First-principles data

We ran PET-OMAD-S (machine-learned potential) on rhombohedral LiBiTe2 (space group R-3m) and found that its bulk modulus is 31 GPa. When monoclinic CdZn3W4O16 (space group P2) is calculated with PET-OMAD-S+D3(BJ) (machine-learned potential), the shear modulus (Hill average) is 50.91 GPa, the Young's modulus (Hill average) is 137.5 GPa, the Poisson's ratio (Hill average) is 0.351, the longitudinal speed of sound in a polycrystal is 5.237 km/s, the transverse speed of sound in a polycrystal is 2.511 km/s and the elastic Debye temperature is 376.4 K. When Ta4Nb2C3 (space group P3m1) is calculated with PET-OMAD-S (machine-learned potential), the volume is 14 Å³ per atom. We ran MACE-MPA-0 (machine-learned potential) on Al5P3As2 (space group C2) (remark: without LO-TO splitting) and found that its highest zone-center phonon is 403 cm⁻¹. We ran DFT-PBEsol on rhombohedral BaHfS3 (space group R-3c) and found that its volume is 24 Å³ per atom. When trigonal TiTaGaC (space group P-3m1) (-3% biaxial strain in the (0001) plane) is calculated with DFT-PBEsol, the density of states within about 0.2 eV of the Fermi level is 0.261 states/eV per atom, the energy relative to the unstrained cell is 30.33 meV/atom and the mean in-plane stress, positive in tension is -12.43 GPa. When tetragonal Sr2PtAu (space group P4/mmm) is calculated with TM, the volume is 26 Å³ per atom. We ran HISS on triclinic Sr2WCO6 (space group P-1) (remark: doubtful) and found that its electron effective mass is 0.42 electron masses.